Ta3Ru3Cu4 in P3m1 by r2SCAN-L => DOS near EF (about ±0.2 eV) 0.942 states/eV per atom
AgLa4S7 in C2/m by DFT (r2SCAN) => mass per unit volume 4.866 g cm⁻³, ⟨dNN⟩ 2.686 Å, lattice parameter a 15.37 Å, b-axis length 4.891 Å, cell parameter along the c axis 10.71 Å, β (conventional cell) 131.2 °
Ni9GeSb2 in P4/mmm, -1% uniaxial strain along [001] by DFT-PBEsol => atomic volume 12 Å³/atom
C5Cr2Ta2Ti in R3m by WC => DOS near EF (about ±0.2 eV) 0.617 states/eV per atom, electron spin polarization in an energy window around EF 41.47 %, largest local spin magnetic moment μ_spin 1.454 Bohr magnetons
GaNNb3 in Cmcm by hybrid DFT (HSE06) => K0 227 GPa
ordered CdSe0.5Te0.5 in P3m1 by AFQMC => E_coh per atom 2.432 eV atom⁻¹
CoFe3Ni8 in C2/m by MACE-MPA-0 (machine-learned potential) => enthalpy of formation -0.1 eV atom⁻¹
Cl6GdIn in C2/c by rev-vdW-DF2 => atomic volume 29 Å³/atom
Co5Nb in Cmmm, FM state by AM05 => DOS near EF (about ±0.4 eV) 1.215 states/eV per atom, electron spin polarization in an energy window around EF -27.50 %, largest local spin magnetic moment μ_spin 1.137 Bohr magnetons
Co2FeS4 in C2/m by DFT-PBEsol => lowest ω_opt(Γ) (< 0 if imaginary) 133.2 cm-1
InNTi2 MAX phase, (10-10) in-plane biaxial strain of +0.8% by DFT-PBEsol => atomic volume 14 Å³/atom
Mo3NbSe6Te2 in P3m1, at a pressure of 4 GPa by vdW-DF-cx => DOS near EF (about ±0.4 eV) 0.289 states/eV per atom